At the r2SCAN+rVV10 on rescaled rev-vdW-DF2 geometries level, In in place of one Mo atom 2.4 Å below the Si-terminated Mo3Si(110) surface (remark: the same calculation in rev-vdW-DF2 missed its lab check on pure metals) shows a substitutional incorporation energy (In source: gaseous InH3 minus 3/2 H2, Mo sink: crystalline Mo) of 0.72 eV and a segregation energy relative to the equivalent site 4.1 Å below the surface (negative if this site is favored) of -0.10 eV.
At the rev-vdW-DF2 level, Ti-doped Mo(100) (one substitutional Ti in the topmost layer) (remark: this method missed its lab check on pure metals; a whole plane shifted sideways, so it may depend on the slab's size) shows a Ti_Mo defect formation energy with chemical potentials from solid Ti and solid Mo of -1.05 eV and a segregation energy relative to the equivalent site 4.6 Å below the surface (negative if this site is favored) of -0.48 eV.